Computed values

crystal, case, functional, Bader charge of Si in the top atomic layer [e], Bader charge of Si in the first subsurface layer [e], Bader charge of the Si atom in the third atomic layer [e], net Bader charge of the silicon atom in the fourth atomic layer [e], Bader charge of Si in the sixth atomic layer [e]
bare GaAs(110) surface, "neutral Si atom on As's site, 1.35 nm² cell", r²SCAN+rVV10, -0.20, -0.17, -0.18, -0.16, -0.16